Simulation summary

formula  space group  case  functional  remark  result
Ba1 O5 Ti2(100) surface  Pnma, orthorhombic  terminated by Ba over O and O  DFT (r2SCAN)  -  position of filled surface states above the valence band edge 0.13 eV; mean in-plane tensile surface stress -0.3 N/m
La4 O7 Se3 Si2  I41/amd, tetragonal  Si vacancy defect, in the growth that favours it most  r²SCAN with HSE06 band edges  further charges may be stable  defect formation energy with E_F halfway between the VBM and CBM 2.38 eV